Computed values

| compound | symmetry | system | method | result |
|---|---|---|---|---|
| monoclinic Sr5CaO6(010) surface | C2/m | t_film = 10.8 Å | vdW-DF3-opt2 | ionization energy 3.45 eV |
| Ba3Si2GeO9 | R-3m | - | HSE06 | V/N 12.1 Å^3/atom |